r2SCAN+rVV10 run on Au2HfAl [Fm-3m], (111) surface plane finished: E_vac − EF = 4.7 eV
r2SCANh run on YGa15N16 [P3m1], spin-paired calculation finished: density ρ = 6.04 g/cc
DFT-r2SCAN run on AlSi31 [I-43m] finished: modulus of elasticity in shear = 56 GPa, Young's modulus E = 140 GPa
DFT-r2SCAN run on Ga27As26N [F-43m] finished: ΔHf = -0.4 eV per atom
DFT-r2SCAN run on Sc2Au3 [I4/mmm], (105) surface plane finished: specific surface energy = 1.4 J/m2
r2SCAN+rVV10 run on LuGaCl [P-3m1] finished: volume = 23 Å³/atom
DFT-r2SCAN run on LiIrIn2 [Fm-3m] finished: magnetic moment per atom = 0.0 Bohr magnetons per atom
r2SCANh run on Ga15SbN16 [P3m1] finished: calculated electronic band gap = 1.6 eV
DFT-r2SCAN run on Ca15FeS16 [I4/mmm] (remark: the magnetic order is undecided) finished: maximum local moment m_max = 3.58 Bohr magnetons, saturation magnetic polarisation Js = 0.06 T, ferromagnetic stabilization energy relative to the lowest competing magnetic order = 0.0 meV per magnetic atom
the study of a defect (r2SCAN, against HSE06's band edges) run on Zr2ON2 [C2/m], C replacing N finished: photon energy at the acceptor emission maximum = 0.93 eV, defect formation energy for a midgap Fermi level, minimized over the allowed atomic chemical potentials = 3.00 eV
r2SCAN+rVV10 run on LiSn3 [I4/mmm], (110) surface plane finished: specific surface energy = 0.5 J/m2
r2SCAN+rVV10 run on Zn3Al [I4/mmm], (213) surface plane finished: specific surface energy = 0.9 J/m2
r2SCAN+rVV10 run on YGaI [P-3m1] finished: sliding barrier ΔE_slide = 1.23 meV/Å^2, interlayer sliding barrier (at the harder gap if there are two) = 1.23 meV/Å^2
r2SCAN+rVV10 run on Sr2CuO2I [R-3m], (0001) surface finished: specific surface energy = 0.5 J/m2
r2SCAN+rVV10 run on Au2ZrAl [Fm-3m] finished: magnetic moment per atom = 0.0 Bohr magnetons per atom
DFT-HSE06 run on Na7Lu8AgS16 [R-3m] finished: ΔHf = -1.9 eV per atom
r2SCAN+rVV10 run on Sr2AuO2Br [R-3m], (10-14) surface plane finished: ionisation energy = 4.4 eV
r2SCAN+rVV10 run on Y2SbTe [P4/mmm] finished: density ρ = 6.08 g/cc, formation energy ΔEcp relative to the most competing phases = 6 meV/atom, E_coh = 5.02 eV per atom, electronic density of states at the Fermi level N(EF) = 0.35 per eV per atom
DFT-r2SCAN run on Zn16SbS15 [I-43m], spin-paired calculation finished: ΔHf = -0.9 eV per atom
DFT-r2SCAN run on Zn16S15Cl [I-43m], (110) surface plane finished: specific surface energy = 0.5 J/m2
DFT-r2SCAN run on LiSc2Os [Fm-3m], (111) surface plane, another termination finished: specific surface energy = 1.3 J/m2
a hydrogen-like model (on r2SCAN's band mass) run on ordered Cd0.25Zn0.75Se [P-43m], In replacing Cd (remark: a hydrogen-like estimate) finished: donor CTL below the CB minimum = 0.02 eV, deepest defect level measured from the nearest band edge = 0.02 eV
DFT-r2SCAN run on LiRhIn2 [Fm-3m], (111) surface plane finished: specific surface energy = 0.9 J/m2
r2SCAN+rVV10 run on Sc3AlO [Pm-3m], (211) surface plane finished: specific surface energy = 1.7 J/m2
r2SCAN+rVV10 run on HfAu2Zn [Fm-3m], (331) surface plane finished: specific surface energy = 1.7 J/m2
r2SCAN+rVV10 run on BeB2 [Cmcm] finished: density ρ = 2.21 g/cc, formation energy ΔEcp relative to the most competing phases = -40 meV/atom, E_coh = 5.59 eV per atom, electronic density of states at the Fermi level N(EF) = 0.08 per eV per atom [observed: BeB2 (hexagonal, P6/mmm): density 2.42 g/cm³ (theoretical density)]
r2SCAN+rVV10 run on La3TlO [Pm-3m] finished: calculated electronic band gap = 0.0 eV
DFT-r2SCAN run on Zn16OS15 [I-43m] finished: ΔHf = -1.0 eV per atom
DFT-r2SCAN run on AcMg2Ga2 [P4/mmm], (110) surface plane finished: specific surface energy = 1.0 J/m2
r2SCAN+rVV10 run on CaCo2Si2 [I4/mmm] finished: calculated electronic band gap = 0.0 eV
r2SCAN+rVV10 run on ZrAu2Zn [Fm-3m] finished: modulus of elasticity in shear = 22 GPa, Young's modulus E = 63 GPa
DFT-r2SCAN run on Si31P [I-43m] finished: magnetic moment per atom = 0.0 Bohr magnetons per atom